Calculated properties

[DFT (PBEsol)] triclinic AgPd₅Al [P1, #1]: heat of formation = -0.36 eV per atom
[WC] MgRh2 [Fd-3m]: density of states N(E) averaged over approximately E_F ± 0.4 eV = 1.088 states/eV per atom
[hybrid DFT (HSE06)] monoclinic La₂Ir₂Cu [C2/m, #12], substitutional Hf impurity at the La site, 1 in every 12 substituted: density of states N(E) averaged over approximately E_F ± 0.4 eV = 0.462 states/eV per atom
[r²SCAN+D4] delafossite LaCuO₂ [R3̄m, #166], substitutional Cd impurity at the Cu site, doped with 12.5% cadmium: net spin magnetization integrated over the cell = 1 μB, largest on-site spin moment = 0.145 μB
[DFT (r2SCAN)] trigonal TiMo₃S₂Se₆ [P3m1, #156], neutral missing S atom (site 1 of 2), pure-element reservoirs, 48-atom supercell (remark: doubtful: it includes the strain energy of another functional's geometry): defect formation enthalpy ΔH_f = 3.44 eV
[DFT (r2SCAN)] triclinic Ti₅V₃O₁₆ [P1, #1]: ρ_calc = 4.255 g/cm3, mean nearest-neighbour distance = 1.835 Å, lattice parameter along the a axis = 5.123 Å, lattice parameter b = 5.402 Å, lattice constant c = 9.139 Å, mean interatomic distance between titanium and its 6 nearest neighbouring atoms = 1.963 Å
[WC] TiAg₂Al, (110)-cut slab, around 8 Å in thickness: calculated electronic band gap = 0.00 eV
[optB88-vdW] Pd₂AsTe, (112̄0)-cut slab, around 8 Å in thickness: work function Φ = 4.91 eV
[DFT (PBEsol)] monoclinic TaV₂N [C2/m, #12], (001) surface, 5.6 Å thick layer: density of states N(E) averaged over approximately E_F ± 0.2 eV = 0.970 states/eV per atom, spin polarization near E_F = -4.18 %
[r²SCAN+SOC] hexagonal ZrNbW₂N₄ [P6̄m2, #187], (112̄0) surface, 7.3 Å thick layer: density of states N(E) averaged over approximately E_F ± 0.2 eV = 0.489 states/eV per atom
[PET-OMat-S (machine-learned potential)] Co2Pt2Ni3 [R-3m], (11-20) surface, 5.2 Å film: surface energy γ = 2.23 J/m²
[PET-MAD-S 1.6 (machine-learned potential)] tetragonal YIn₆ [P4/nbm, #125], (101) surface, 7.7 Å thick layer: surface energy γ = 0.49 J/m²